BaFeRhAs2 (I-4m2)
functional: r²SCAN+rVV10
DOS within ~0.2 eV of E_F: 0.460 states/eV per atom

ZrRuAl (P-62m, hexagonal)
functional: PBEsol
DOS within ~0.2 eV of E_F: 0.751 states/eV per atom
G_VRH: 56.87 GPa
Young's modulus (Voigt–Reuss–Hill average): 152.9 GPa
C11: 239.6 GPa
C12: 146.1 GPa
C13: 126.8 GPa

Sc5RhAu4 (P4/mmm, tetragonal)
functional: LDA
DOS within ~0.2 eV of E_F: 0.741 states/eV per atom

ZrMoSi (Pnma), (001) surface, 8.2 Å film
functional: HSE03
DOS within ~0.2 eV of E_F: 0.586 states/eV per atom